Calculated properties

Task: estimate the hybrid DFT (HSE06) result for monoclinic As3Li4PSr4 (Pm).
Answer: shortest As nearest-neighbour distance 2.655 Å and largest As–ligand distance in the first coordination shell 3.232 Å

Task: estimate the DFT (r2SCAN) result for monoclinic Ag2As2AuK3 (C2/m).
Answer: shortest As nearest-neighbour distance 2.518 Å and largest As–ligand distance in the first coordination shell 2.557 Å